The (010) surface of Cd2HgTe3 [Pmn21] (13.8 Å film) was studied in r2SCAN, where its electron affinity (EA) equals 4.0 eV. Within PBEsol, Cl6LiPbRb(11-20) surface [P312] (6.6 Å thick film) is found to have an electron affinity (EA) of 5.8 eV. Within PBEsol, AlMg2NaSe4(100) surface [I-42m] (6.3 Å thick film) is found to have an electron affinity (EA) of 3.8 eV. Within LDA, Ag2Se3Sn(010) surface [Cmc21] (3.7 Å thick film) is found to have an electron affinity (EA) of 4.4 eV. The (100) surface of NaLaTiO4 [P4/nmm] (9.4 Å film) was studied in LDA, where its electron affinity (EA) equals 2.6 eV. Within optB88-vdW, a sheet of SbS2 [C2/m] (4 layers) is found to have an electron affinity (EA) of 3.9 eV. Within r2SCAN, AgAt(110) surface [F-43m] (7.0 Å thick film) is found to have an electron affinity (EA) of 3.7 eV. PbSe(10-10) surface [P63/mmc] (10.9 Å thick film) was studied in r2SCAN+rVV10, where its electron affinity (EA) equals 4.2 eV. Experimentally, PbSe (Fm-3m) has an electron affinity of 4.2 eV. HRbS(11-20) surface [R3m] (7.7 Å thick film) was studied in PBEsol, where its electron affinity (EA) equals 1.7 eV. The (110) surface of antifluorite Li2S [Fm-3m] (12.0 Å film) was studied in PBEsol, where its electron affinity (EA) equals 1.9 eV. GdKS2(11-20) surface [R-3m] (8.1 Å thick film) was studied in HSE06, where its electron affinity (EA) equals 1.9 eV. Within rev-vdW-DF2, Mg2Te3Zn(010) surface [Cc] (13.4 Å thick film) is found to have an electron affinity (EA) of 3.7 eV.